DFT results

DFT (LDA) predicts that Co<sub>3</sub>Pt<sub>2</sub>Ni<sub>3</sub> (P-4m2) has a net moment of 0.93 μB/atom.

DFT-PBEsol gives RuCo<sub>6</sub>Ni (Pm) (-1.5% uniaxial strain along [001]) a net moment of 1.22 μB/atom.

rev-vdW-DF2 predicts that CrCo<sub>3</sub>Tl<sub>2</sub>Se<sub>4</sub> (P-4m2) (+3.6% shear strain between [110] and [001]) (remark: doubtful) has a net moment of 0.37 μB/atom.

RPBE gives MoCoZn<sub>2</sub> (P4/mmm) (+6.75% shear strain between [001] and [110]) a net moment of 0.42 μB/atom.